PET-OMAD-S (machine-learned potential) run on TiAuZnAl (Pmmm) finished: energy of formation = -0.41 eV/atom
r²SCAN run on Al4InAs2Sb3 (#8) finished: energy of formation = -0.36 eV/atom
r²SCAN run on Mg2Ge2P3N (#5) finished: energy of formation = -0.41 eV/atom
SevenNet-0+D3(BJ) (machine-learned potential) run on Zn6Se2TeS3 (#1) finished: energy of formation = -0.70 eV/atom
HSE06 run on Ga3AlSe4 (#5) finished: energy of formation = -0.60 eV/atom
PBEsol run on Na2Cu2TiTe4 (C2/m) finished: energy of formation = -0.55 eV/atom
GAM run on Pb2NbCGe2 (#119) finished: energy of formation = 1.18 eV/atom
r²SCAN+rVV10 run on Hf3C2 (#166) finished: energy of formation = -0.98 eV/atom
HSE06 run on WNiP (P-62m) (remark: doubtful: it includes the strain energy of another functional's geometry) finished: energy of formation = -0.38 eV/atom
PBEsol run on InAu2 (#227) finished: energy of formation = -0.05 eV/atom
LDA run on Co3Fe2Mn (#123) (remark: doubtful: it includes the strain energy of another functional's geometry) finished: energy of formation = 0.09 eV/atom
vdW-DF run on CuNi3 (#123) (remark: doubtful: it includes the strain energy of another functional's geometry) finished: energy of formation = 0.07 eV/atom
rVV10 run on V4Se4BrCl3 (#8) finished: energy of formation = -1.00 eV/atom
LDA run on Zn2SiGePAs3 (#1) (remark: doubtful: it includes the strain energy of another functional's geometry) finished: energy of formation = -0.17 eV/atom
r²SCAN run on MoW3C4 (#187) finished: energy of formation = -0.23 eV/atom
PET-OMat-S (machine-learned potential) run on HgZn2CdSTe3 (#38) finished: energy of formation = -0.41 eV/atom
HSE06 run on AlZnHf4C2 (#187) (remark: doubtful: it includes the strain energy of another functional's geometry) finished: energy of formation = -0.70 eV/atom
HSE06 run on Cu4Sr3BaSb4 (#12) finished: energy of formation = -0.86 eV/atom
PBEsol run on Sn3Mg3Se5Te (P3m1) finished: energy of formation = -0.60 eV/atom
LDA run on Sn2Ga2Mg4CaSr (#38) (remark: doubtful: it includes the strain energy of another functional's geometry) finished: energy of formation = -0.43 eV/atom
MS1 run on MgLiNaSe2 (#156) finished: energy of formation = -1.33 eV/atom
rev-vdW-DF2 run on AgPt2Zr (#123) (remark: doubtful: it includes the strain energy of another functional's geometry) finished: energy of formation = -0.74 eV/atom
r²SCAN run on BeSrPH (#156) finished: energy of formation = -0.87 eV/atom
PBEsol run on Ti5Sc (#189) finished: energy of formation = 0.03 eV/atom